Calculated properties

Q: What does DFT (r2SCAN) give for the (30-1) surface of Sc2Nb2N5H (C2) (remark: on (30−1), N next to Sc, H to N)?
A: The energy of NH3's fragments side by side in r2SCAN is -1.03 eV.

Task: estimate the DFT (r2SCAN) result for a (10-1)-oriented surface of La5NSe4 (C2/m) (remark: on (10−1), N next to La, H to N).
Answer: energy of NH3's fragments side by side in r2SCAN -1.26 eV

Task: estimate the DFT (r2SCAN) result for a (101)-oriented surface of BaSr3Ag4 (Pm) (remark: on the Sr side of (101), N next to Ba and Sr, H to Sr).
Answer: energy of NH3's fragments side by side in r2SCAN -1.76 eV

Q: What does DFT (r2SCAN) give for a (10-14)-oriented surface of YHfN2 (R-3m) (remark: on (10−14), N next to Y, H to N)?
A: The energy of NH3's fragments side by side in r2SCAN is -0.79 eV.

Task: estimate the DFT (r2SCAN) result for a (001)-oriented surface of Sr3Zn2Sn2 (Immm) (remark: on (001), N next to Sr, H to Sn).
Answer: energy of NH3's fragments side by side in r2SCAN -0.42 eV

Task: estimate the DFT (r2SCAN) result for the (001) surface of Sn3Si (I-42d) (remark: on (001), N next to Si, H to Sn).
Answer: energy of NH3's fragments side by side in r2SCAN -1.38 eV

Q: What does DFT (r2SCAN) give for a (10-1)-oriented surface of MgTi3Ta2C6 (C2/m) (remark: on (10−1), N next to Ta, H to C)?
A: The energy of NH3's fragments side by side in r2SCAN is -0.44 eV.

Task: estimate the DFT (r2SCAN) result for a (001)-oriented surface of ThAs2 (P4/nmm) (remark: on (001), N next to Th, H to As).
Answer: energy of NH3's fragments side by side in r2SCAN 0.29 eV

Q: What does DFT (r2SCAN) give for a (10-14)-oriented surface of Zr2CO (R-3m) (remark: on (10−14), N next to Zr, H to C)?
A: The energy of NH3's fragments side by side in r2SCAN is -1.30 eV.

Q: What does DFT (r2SCAN) give for a (112)-oriented surface of BaMn2AsN (Cmcm) (remark: on (112), N next to Ba and Mn, H to N)?
A: The energy of NH3's fragments side by side in r2SCAN is -1.39 eV.

Task: estimate the DFT (r2SCAN) result for the (100) surface of Mg3Mn2Te5 (Imm2) (remark: on (100), next to Mn).
Answer: energy of NH3's fragments side by side in r2SCAN 1.51 eV

Task: estimate the DFT (r2SCAN) result for a (001)-oriented surface of Ba5Zn3O (P4/mmm) (remark: on the BaO side of (001), N next to Ba, H to O).
Answer: energy of NH3's fragments side by side in r2SCAN -0.53 eV

Task: estimate the DFT (r2SCAN) result for the (010) surface of Hf2NbMo2C4H (C2/m) (remark: on (010), N next to Hf, H to Mo).
Answer: energy of NH3's fragments side by side in r2SCAN -0.62 eV

Q: What does DFT (r2SCAN) give for a (100)-oriented surface of GdTiO3 (Pnma) (remark: on (100), N next to Gd and Ti, H to O)?
A: The energy of NH3's fragments side by side in r2SCAN is -1.23 eV.

Task: estimate the DFT (r2SCAN) result for a (010)-oriented surface of Na2Yb9Sn3O4 (Cmmm) (remark: on (010), N next to Na and Yb, H to O).
Answer: energy of NH3's fragments side by side in r2SCAN -0.49 eV

Q: What does DFT (r2SCAN) give for a (110)-oriented surface of Mn3Fe (Pmmm) (remark: on (110), N next to Mn, H to Fe and Mn)?
A: The energy of NH3's fragments side by side in r2SCAN is -1.79 eV.